rev-vdW-DF2//r²SCAN+rVV10 gives SiMe3Cl adsorbed on α-quartz SiO2(0001) with 9.7 geminal silanols per nm² (coverage 0.70 per nm², intact) (remark: the same calculation in r2SCAN+rVV10 missed its lab check) an adsorption energy E_ads (negative = exothermic) of -0.32 eV.
DFT-HSE06 predicts that the Cl_C-Oᵢ associate in 4H-silicon carbide (in its lowest form at each charge) (remark: not checked against measurements) has a lowest principal elastic dipole moment at charge 0 (positive sign: defect expands the lattice) of 21.8 eV, a middle principal value of the elastic dipole tensor Pij at q = 0 (positive = expands the crystal) of 27.5 eV and an elastic dipole tensor, max. principal value (q = 0, > 0 for expansion) of 32.2 eV.
LAK ΔSCF on r²SCAN geometries predicts that a Ga atom (neighbours O at 1.85, 1.85, 1.86 and 1.93 Å; nearest metal Ga at 3.02 Å; 2.45 Å from the defect) at interstitial H (charge +1; as a hydroxyl; nearest metals Ga at 2.5 Å, Zn at 2.7 Å, In at 2.9 Å, Ga at 3.0 Å and In at 3.0 Å) in amorphous InGaZnO4 of low density (5.24 g/cm³) (remark: not checked against measurements; a learned potential made the glass; without the cell's charged background, about 0.2 eV higher per unit of positive charge) has a Ga 2p core-level shift (CLS) from the mean Ga binding energy in the pristine film of 0.62 eV.
transition-state theory with Eckart tunneling on r²SCAN-D4//ωB97X-D3(BJ) predicts that the gas-phase reaction HfI4 + SiH(OSiH3)3 → HfHI3 + SiI(OSiH3)3 (second reactant: a molecular model of a hydride; surface modeled: silica) (remark: not checked against measurements; another of the model's groups binds in the highest saddle, which may lie too low) has a log10 of the bimolecular rate constant in cm³/(molecule·s) at 100 °C (high-pressure limit) of -26.3, a log10 of the bimolecular rate constant in cm³/(molecule·s) at 200 °C (high-pressure limit) of -24.2, a log10 of the bimolecular rate constant in cm³/(molecule·s) at 300 °C (high-pressure limit) of -22.8 and a log10 of the bimolecular rate constant in cm³/(molecule·s) at 400 °C (high-pressure limit) of -21.7.